DFT results

- bare β-Si3N4(0001), band of the umbrella of CH3 bonded to N (4 modes per cell) at the reacting site after the step Hf(NEtMe)4 → Hf(NEtMe)3* + NEtMe*, 1.5 nm² cell: PBEsol (remark: not checked against measurements; the product may have lower forms; rough, from few k-points) infrared intensity per cell, sum of the two in-plane polarizations 39 km/mol
- uncovered (111) face of iridium, intact adsorbed SiMe2(NMe2)2, adsorption density 0.98 nm⁻²: r2SCAN on r2SCAN+rVV10 geometries work function Φ of the adsorbate/substrate system 3.30 eV
- tantalum carbide [No. 225], glide on (001) with slip vector 1/2[110]: r²SCAN (remark: not checked against measurements) γus (normal relaxation only) 2476 mJ/m², fractional slip displacement at the energy maximum, relaxed only along the plane normal 0.5, τ_max (relaxed only along the normal) 31.90 GPa
- O-bound H⁺ at the 180° (21-30) DW in wz-ZnO, IDB* model, kink interval 2½ cells, step mechanism: kink motion, charge: +1, wall area per defect: 89 Å²: PBEsol on r2SCAN+rVV10 geometries (remark: not checked against measurements) pristine-wall migration barrier for the same area of wall 0.482 eV